DFT results

Formula, Symmetry, System, Theory, Computed smallest direct gap [eV]
WMoTe4, Pmmn, "free-standing 2D crystal, 2-layer", DFT-HSE06, 1.474